Simulation summary

HSE predicts that orthorhombic Mg4Sc4ZnNi (space group Cmmm) has a formation energy from the elements of -0.20 eV atom⁻¹.
MACE-MPA-0 (machine-learned potential) gives Zr5Li (space group P4/mmm) a formation energy from the elements of 0.08 eV atom⁻¹.
GGA-PBEsol predicts that orthorhombic selenium dioxide (SeO2) (space group Ama2) has a formation energy from the elements of -0.74 eV atom⁻¹. In the lab, SeO2 (P42/mbc) shows a formation enthalpy of -230 kJ/mol (298 K).
PET-MAD-S 1.6+D3(BJ) (machine-learned potential) predicts that rhombohedral BSeF (space group R3m) has a formation energy from the elements of -1.43 eV atom⁻¹.